DFT results

Al1 N1, C–vacancy defect pair (C_N–Vac_Al), total magnetization (μB): 0 for q = 0, 1 for q = -1, metastable minimum for q = -1
functional: r2SCAN
remark: it has rearranged away from the named sites; one charge is never the lowest (negative U); the same atoms are lower as another defect; such values missed their lab check
reorganization energy in charge state 0, from the optimized geometry of charge state -1: 0.91 eV
Huang–Rhys factor in charge state 0, starting from the geometry of charge state -1: 12
effective phonon frequency ħΩ for charge state 0 in the 0/-1 configuration coordinate diagram: 70 meV
reorganization energy in charge state -1, from the optimized geometry of charge state 0: 0.87 eV
Huang–Rhys factor in charge state -1, starting from the geometry of charge state 0: 12
effective phonon frequency ħΩ for charge state -1 in the 0/-1 configuration coordinate diagram: 67 meV

4H-SiC (P63mc, hexagonal), substitutional Sc impurity at the Si site complexed with a substitutional vanadium impurity at the Si site, kk configuration on Si sites, total magnetic moment 0 μ_B for q = 0 and 1 μ_B for q = -1, metastable configuration for q = 0
functional: HISS
remark: such values missed their lab check
reorganization energy in charge state 0, from the optimized geometry of charge state -1: 0.40 eV
Huang–Rhys factor in charge state 0, starting from the geometry of charge state -1: 4.5
effective phonon frequency ħΩ for charge state 0 in the 0/-1 configuration coordinate diagram: 82 meV
reorganization energy in charge state -1, from the optimized geometry of charge state 0: 0.40 eV
Huang–Rhys factor in charge state -1, starting from the geometry of charge state 0: 4.6
effective phonon frequency ħΩ for charge state -1 in the 0/-1 configuration coordinate diagram: 81 meV

hexagonal La2O3 (P-3m1, trigonal), substitutional Bi impurity at the La site, total magnetization (μB): 0 for q = 0, 1 for q = -1, metastable minimum for q = 0
functional: r2SCAN
remark: one charge is never the lowest (negative U); from an extrapolated curve; such values missed their lab check
reorganization energy in charge state -1, from the optimized geometry of charge state 0: 1.30 eV
Huang–Rhys factor in charge state -1, starting from the geometry of charge state 0: 53

tetragonal SrTiO3 (I4/mcm, tetragonal), substitutional Ag impurity at the Ti site, total magnetic moment 0 μB for q = +1 and 1 μB for q = 0
functional: HSE06
remark: the same atoms are lower as another defect; one charge is never the lowest (negative U); depends on the cell's size; may include a distortion of the host itself; such values missed their lab check
reorganization energy in charge state +1, from the optimized geometry of charge state 0: 1.00 eV
Huang–Rhys factor in charge state +1, starting from the geometry of charge state 0: 20
effective phonon frequency ħΩ for charge state +1 in the +1/0 configuration coordinate diagram: 42 meV
reorganization energy in charge state 0, from the optimized geometry of charge state +1: 1.14 eV
Huang–Rhys factor in charge state 0, starting from the geometry of charge state +1: 22
effective phonon frequency ħΩ for charge state 0 in the +1/0 configuration coordinate diagram: 44 meV

Hf1 O2 (Pca21, orthorhombic), substitutional Mg impurity at the Hf site, total magnetization (μB): 1 for q = +1, 0 for q = 0, metastable minimum for q = 0
functional: HISS
remark: the same atoms are lower as another defect; such values missed their lab check
reorganization energy in charge state +1, from the optimized geometry of charge state 0: 1.50 eV
Huang–Rhys factor in charge state +1, starting from the geometry of charge state 0: 43
effective phonon frequency ħΩ for charge state +1 in the +1/0 configuration coordinate diagram: 31 meV
reorganization energy in charge state 0, from the optimized geometry of charge state +1: 1.58 eV
Huang–Rhys factor in charge state 0, starting from the geometry of charge state +1: 41
effective phonon frequency ħΩ for charge state 0 in the +1/0 configuration coordinate diagram: 34 meV

bixbyite Sc2O3, substitutional F impurity at the O site, total magnetic moment 0 μB for q = +1 and 1 μB for q = 0
functional: HSE06
remark: from an extrapolated curve; such values missed their lab check
reorganization energy in charge state 0, from the optimized geometry of charge state +1: 1.17 eV
Huang–Rhys factor in charge state 0, starting from the geometry of charge state +1: 25

rutile TiO2 (P42/mnm), vacancy of Ti, net spin 1 μB at charge -1 and 0 μB at charge -2, in a metastable form at charge -2
functional: HSE06
remark: one charge is never the lowest (negative U); depends on the cell's size; such values missed their lab check
reorganization energy in charge state -1, from the optimized geometry of charge state -2: 1.57 eV
Huang–Rhys factor in charge state -1, starting from the geometry of charge state -2: 46
effective phonon frequency ħΩ for charge state -1 in the -1/-2 configuration coordinate diagram: 30 meV
reorganization energy in charge state -2, from the optimized geometry of charge state -1: 1.55 eV
Huang–Rhys factor in charge state -2, starting from the geometry of charge state -1: 38
effective phonon frequency ħΩ for charge state -2 in the -1/-2 configuration coordinate diagram: 37 meV

bixbyite Y2O3, substitutional Hf impurity at the Y site, yttrium site having 6 oxygen neighbours, mean distance 2.28 Å, excess of spin-up over spin-down worth 0 μB at charge +1 and 1 μB at charge 0, charge +1 relaxed to a metastable form
functional: r2SCAN
remark: such values missed their lab check
reorganization energy in charge state +1, from the optimized geometry of charge state 0: 1.26 eV
Huang–Rhys factor in charge state +1, starting from the geometry of charge state 0: 34
effective phonon frequency ħΩ for charge state +1 in the +1/0 configuration coordinate diagram: 32 meV
effective phonon frequency ħΩ for charge state 0 in the +1/0 configuration coordinate diagram: 31 meV